DFT results

With r2SCAN, we obtain for the V-Pd-Cu compound VPd₆Cu₅ (Cmmm, no. 65) a plasma frequency of 2.95 eV, a rms Fermi velocity of 3.08 ×10⁵ m/s, a resistivity times mean free path of 21.2 ×10⁻¹⁶ Ω m², a lowest plasma frequency of 2.83 eV, a highest plasma frequency of 3.12 eV and a resistivity times mean free path along best axis of 20.3 ×10⁻¹⁶ Ω m².

With r2SCAN, we obtain for titanium nickel phosphide (Ti₃Ni₄P₄) (Pm, no. 6) a plasma frequency of 1.20 eV, a rms Fermi velocity of 1.85 ×10⁵ m/s, a resistivity times mean free path of 69.9 ×10⁻¹⁶ Ω m², a lowest plasma frequency of 1.03 eV, a highest plasma frequency of 1.38 eV and a resistivity times mean free path along best axis of 55.4 ×10⁻¹⁶ Ω m².

With r2SCAN, we obtain for the Ni-Rh-Pt compound Ni₃RhPt₂ (P4/mmm, no. 123) a plasma frequency of 6.58 eV, a rms Fermi velocity of 4.85 ×10⁵ m/s, a resistivity times mean free path of 6.40 ×10⁻¹⁶ Ω m², a lowest plasma frequency of 5.60 eV, a highest plasma frequency of 7.02 eV and a resistivity times mean free path along best axis of 5.46 ×10⁻¹⁶ Ω m².

Calculations on the Y-Ni-In compound Y₆NiIn₂ (P6̄2m, no. 189) with r2SCAN yield a plasma frequency of 2.69 eV, a rms Fermi velocity of 3.19 ×10⁵ m/s, a resistivity times mean free path of 25.1 ×10⁻¹⁶ Ω m², a lowest plasma frequency of 1.53 eV, a highest plasma frequency of 4.13 eV and a resistivity times mean free path along best axis of 11.6 ×10⁻¹⁶ Ω m².

With r2SCAN, we obtain for GeP₄ (P2₁/c, no. 14) a plasma frequency of 2.01 eV, a rms Fermi velocity of 4.05 ×10⁵ m/s, a resistivity times mean free path of 53.8 ×10⁻¹⁶ Ω m², a lowest plasma frequency of 1.57 eV, a highest plasma frequency of 2.25 eV and a resistivity times mean free path along best axis of 44.1 ×10⁻¹⁶ Ω m².

Calculations on the Nb-Ni-Ag compound Nb₂Ni₉Ag (P4/mmm, no. 123) with r2SCAN yield a plasma frequency of 2.59 eV, a rms Fermi velocity of 3.49 ×10⁵ m/s, a resistivity times mean free path of 27.6 ×10⁻¹⁶ Ω m², a lowest plasma frequency of 1.89 eV, a highest plasma frequency of 2.88 eV and a resistivity times mean free path along best axis of 21.8 ×10⁻¹⁶ Ω m².

With r2SCAN, we obtain for Y₈ZnSe₄S₃ (R3̄m, no. 166) a plasma frequency of 3.42 eV, a rms Fermi velocity of 4.71 ×10⁵ m/s, a resistivity times mean free path of 21.7 ×10⁻¹⁶ Ω m², a lowest plasma frequency of 2.92 eV, a highest plasma frequency of 3.65 eV and a resistivity times mean free path along best axis of 19.1 ×10⁻¹⁶ Ω m².

With r2SCAN, we obtain for the Cu-Au-Al compound Cu₈AuAl₂ (C2/m, no. 12) a plasma frequency of 6.92 eV, a rms Fermi velocity of 8.98 ×10⁵ m/s, a resistivity times mean free path of 9.74 ×10⁻¹⁶ Ω m², a lowest plasma frequency of 6.60 eV, a highest plasma frequency of 7.25 eV and a resistivity times mean free path along best axis of 9.06 ×10⁻¹⁶ Ω m².

With r2SCAN, we obtain for palladium platinum selenide (PdPt₂Se₄) (Fd3̄m, no. 227) a plasma frequency of 1.39 eV, a rms Fermi velocity of 2.90 ×10⁵ m/s and a resistivity times mean free path of 83.6 ×10⁻¹⁶ Ω m².

Calculations on the Ni-In-Sn compound Ni₃In₂Sn (P6/mmm, no. 191) with r2SCAN yield a plasma frequency of 5.02 eV, a rms Fermi velocity of 5.12 ×10⁵ m/s, a resistivity times mean free path of 11.8 ×10⁻¹⁶ Ω m², a lowest plasma frequency of 3.63 eV, a highest plasma frequency of 7.02 eV and a resistivity times mean free path along best axis of 7.11 ×10⁻¹⁶ Ω m².

Calculations on Hf₂Si (dihafnium silicide) (Pnma, no. 62) with r2SCAN yield a plasma frequency of 3.19 eV, a rms Fermi velocity of 3.05 ×10⁵ m/s, a resistivity times mean free path of 15.6 ×10⁻¹⁶ Ω m², a lowest plasma frequency of 3.00 eV, a highest plasma frequency of 3.51 eV and a resistivity times mean free path along best axis of 12.9 ×10⁻¹⁶ Ω m².

With r2SCAN, we obtain for Mg4Pd (I41/a) a plasma frequency of 5.19 eV, a rms Fermi velocity of 7.89 ×10⁵ m/s, a resistivity times mean free path of 15.4 ×10⁻¹⁶ Ω m², a lowest plasma frequency of 4.95 eV, a highest plasma frequency of 5.66 eV and a resistivity times mean free path along best axis of 13.4 ×10⁻¹⁶ Ω m².

With r2SCAN, we obtain for YRh4B4 (P42/n) a plasma frequency of 2.32 eV, a rms Fermi velocity of 3.27 ×10⁵ m/s, a resistivity times mean free path of 31.7 ×10⁻¹⁶ Ω m², a lowest plasma frequency of 1.88 eV, a highest plasma frequency of 3.00 eV and a resistivity times mean free path along best axis of 20.1 ×10⁻¹⁶ Ω m².

With r2SCAN, we obtain for ThV₂Si₂C (P4/mmm, no. 123) a plasma frequency of 2.80 eV, a rms Fermi velocity of 2.85 ×10⁵ m/s, a resistivity times mean free path of 19.9 ×10⁻¹⁶ Ω m², a lowest plasma frequency of 1.92 eV, a highest plasma frequency of 3.15 eV and a resistivity times mean free path along best axis of 15.7 ×10⁻¹⁶ Ω m².

With r2SCAN, we obtain for niobium vanadium boride (Nb₃VB₇) (Cmcm, no. 63) a plasma frequency of 3.57 eV, a rms Fermi velocity of 4.37 ×10⁵ m/s, a resistivity times mean free path of 18.2 ×10⁻¹⁶ Ω m², a lowest plasma frequency of 3.12 eV, a highest plasma frequency of 4.07 eV and a resistivity times mean free path along best axis of 14.1 ×10⁻¹⁶ Ω m².

With r2SCAN, we obtain for calcium lanthanum platinum phosphide (CaLaPt₂P₂) (P3̄m1, no. 164) a plasma frequency of 3.95 eV, a rms Fermi velocity of 8.08 ×10⁵ m/s, a resistivity times mean free path of 25.9 ×10⁻¹⁶ Ω m², a lowest plasma frequency of 0.81 eV, a highest plasma frequency of 4.80 eV and a resistivity times mean free path along best axis of 17.5 ×10⁻¹⁶ Ω m².

Calculations on tantalum aluminum phosphide (Ta₄AlP) (P4/mcc, no. 124) with r2SCAN yield a plasma frequency of 2.35 eV, a rms Fermi velocity of 2.78 ×10⁵ m/s, a resistivity times mean free path of 27.7 ×10⁻¹⁶ Ω m², a lowest plasma frequency of 2.33 eV, a highest plasma frequency of 2.36 eV and a resistivity times mean free path along best axis of 27.0 ×10⁻¹⁶ Ω m².

Calculations on the Sc-Mg-Pd-Al compound ScMgPd₂Al₂ (P3̄m1, no. 164) with r2SCAN yield a plasma frequency of 5.82 eV, a rms Fermi velocity of 6.81 ×10⁵ m/s, a resistivity times mean free path of 10.3 ×10⁻¹⁶ Ω m², a lowest plasma frequency of 5.78 eV, a highest plasma frequency of 5.84 eV and a resistivity times mean free path along best axis of 10.2 ×10⁻¹⁶ Ω m².

With r2SCAN, we obtain for the Ba-In-Ga compound BaIn₂Ga₂ (I4/mmm, no. 139) a plasma frequency of 5.01 eV, a rms Fermi velocity of 9.19 ×10⁵ m/s, a resistivity times mean free path of 19.0 ×10⁻¹⁶ Ω m², a lowest plasma frequency of 3.69 eV, a highest plasma frequency of 5.55 eV and a resistivity times mean free path along best axis of 15.8 ×10⁻¹⁶ Ω m².

With r2SCAN+rVV10, we obtain for strontium calcium indium oxide (Sr₂CaInO) (P4/mmm, no. 123) a plasma frequency of 2.98 eV, a rms Fermi velocity of 4.58 ×10⁵ m/s, a resistivity times mean free path of 27.5 ×10⁻¹⁶ Ω m², a lowest plasma frequency of 2.46 eV, a highest plasma frequency of 3.80 eV and a resistivity times mean free path along best axis of 15.9 ×10⁻¹⁶ Ω m².

Calculations on scandium iridium indium silicide (Sc₂Ir₅InSi₂) (P4/mbm, no. 127) with r2SCAN yield a plasma frequency of 4.03 eV, a rms Fermi velocity of 6.26 ×10⁵ m/s, a resistivity times mean free path of 19.8 ×10⁻¹⁶ Ω m², a lowest plasma frequency of 1.63 eV, a highest plasma frequency of 6.58 eV and a resistivity times mean free path along best axis of 7.54 ×10⁻¹⁶ Ω m².

With r2SCAN, we obtain for Mn2N (P42/mnm) a plasma frequency of 2.24 eV, a rms Fermi velocity of 2.68 ×10⁵ m/s, a resistivity times mean free path of 31.1 ×10⁻¹⁶ Ω m², a lowest plasma frequency of 1.86 eV, a highest plasma frequency of 2.40 eV and a resistivity times mean free path along best axis of 28.1 ×10⁻¹⁶ Ω m².

With r2SCAN, we obtain for lanthanum silicide (La₂Si) (C2/m, no. 12) a plasma frequency of 0.84 eV, a rms Fermi velocity of 1.83 ×10⁵ m/s, a resistivity times mean free path of 139 ×10⁻¹⁶ Ω m², a lowest plasma frequency of 0.75 eV, a highest plasma frequency of 0.91 eV and a resistivity times mean free path along best axis of 122 ×10⁻¹⁶ Ω m².

With r2SCAN, we obtain for zirconium titanium gallium nitride (Zr₂Ti₄Ga₃N₃) (C2/c, no. 15) a plasma frequency of 2.54 eV, a rms Fermi velocity of 3.07 ×10⁵ m/s, a resistivity times mean free path of 24.9 ×10⁻¹⁶ Ω m², a lowest plasma frequency of 1.92 eV, a highest plasma frequency of 3.01 eV and a resistivity times mean free path along best axis of 18.5 ×10⁻¹⁶ Ω m².

With r2SCAN, we obtain for lanthanum gallium carbide (LaGaC) (C2/m, no. 12) a plasma frequency of 2.79 eV, a rms Fermi velocity of 5.36 ×10⁵ m/s, a resistivity times mean free path of 35.2 ×10⁻¹⁶ Ω m², a lowest plasma frequency of 2.20 eV, a highest plasma frequency of 3.07 eV and a resistivity times mean free path along best axis of 29.9 ×10⁻¹⁶ Ω m².

Calculations on calcium yttrium sulfide (CaYS₂) (P6₃/mmc, no. 194) with r2SCAN yield a plasma frequency of 4.07 eV, a rms Fermi velocity of 6.39 ×10⁵ m/s, a resistivity times mean free path of 19.5 ×10⁻¹⁶ Ω m², a lowest plasma frequency of 3.98 eV, a highest plasma frequency of 4.12 eV and a resistivity times mean free path along best axis of 19.2 ×10⁻¹⁶ Ω m².

Calculations on the Y-Sc-Rh-Ir compound YScRhIr (F4̄3m, no. 216) with r2SCAN yield a plasma frequency of 3.89 eV, a rms Fermi velocity of 5.73 ×10⁵ m/s and a resistivity times mean free path of 20.1 ×10⁻¹⁶ Ω m².

Calculations on Ni2RuIr (Cm) with r2SCAN yield a plasma frequency of 5.53 eV, a rms Fermi velocity of 3.90 ×10⁵ m/s, a resistivity times mean free path of 6.97 ×10⁻¹⁶ Ω m², a lowest plasma frequency of 3.36 eV, a highest plasma frequency of 6.44 eV and a resistivity times mean free path along best axis of 5.27 ×10⁻¹⁶ Ω m².

With r2SCAN, we obtain for the Ca-Pt-Cu compound Ca₂Pt₃Cu (P6₃/mmc, no. 194) a plasma frequency of 3.61 eV, a rms Fermi velocity of 4.50 ×10⁵ m/s, a resistivity times mean free path of 18.9 ×10⁻¹⁶ Ω m², a lowest plasma frequency of 3.06 eV, a highest plasma frequency of 3.85 eV and a resistivity times mean free path along best axis of 17.8 ×10⁻¹⁶ Ω m².

Calculations on barium copper selenide (BaCu₂Se₃) (P2₁/m, no. 11) with r2SCAN yield a plasma frequency of 3.67 eV, a rms Fermi velocity of 7.09 ×10⁵ m/s, a resistivity times mean free path of 26.5 ×10⁻¹⁶ Ω m², a lowest plasma frequency of 0.52 eV, a highest plasma frequency of 5.45 eV and a resistivity times mean free path along best axis of 12.1 ×10⁻¹⁶ Ω m².

With r2SCAN, we obtain for Y2CTe (P63/mmc) a plasma frequency of 1.39 eV, a rms Fermi velocity of 4.31 ×10⁵ m/s, a resistivity times mean free path of 115 ×10⁻¹⁶ Ω m², a lowest plasma frequency of 1.02 eV, a highest plasma frequency of 1.54 eV and a resistivity times mean free path along best axis of 96.1 ×10⁻¹⁶ Ω m².

Calculations on the Y-Mg-Ni compound Y₃MgNi₈ (R3m, no. 160) with r2SCAN yield a plasma frequency of 2.79 eV, a rms Fermi velocity of 2.76 ×10⁵ m/s, a resistivity times mean free path of 18.3 ×10⁻¹⁶ Ω m², a lowest plasma frequency of 2.72 eV, a highest plasma frequency of 2.82 eV and a resistivity times mean free path along best axis of 18.2 ×10⁻¹⁶ Ω m².